Computed values

1. isolated Mg⁰–Kr⁰ atom pair, lowest electronic state found, spin-unrestricted: scalar-relativistic ωB97M-V (remark: unlike r2SCAN's) net number of unpaired spins (0.3 Å apart) 2, net number of unpaired spins (0.35 Å apart) 2, net number of unpaired spins (0.4 Å apart) 2, net number of unpaired spins (0.45 Å apart) 2, net number of unpaired spins (0.5 Å apart) 2, net number of unpaired spins (0.6 Å apart) 2
2. bare W(110) slab, bis(tert-butylimido)bis(dimethylamido)molybdenum adsorbed on a full inhibitor layer of butanal (bound by butanal → C4H7O* + ½ H2; 4.0 per nm²), less one molecule per cell,, 1.48 nm² cell: r2SCAN+rVV10 shortest distance from the molecule's H to the surface's W 2.32 Å, height of the precursor's Mo above the undisturbed layer's top heavy atom 1.5 Å, net Bader charge of the adsorbed molecule 0.05 e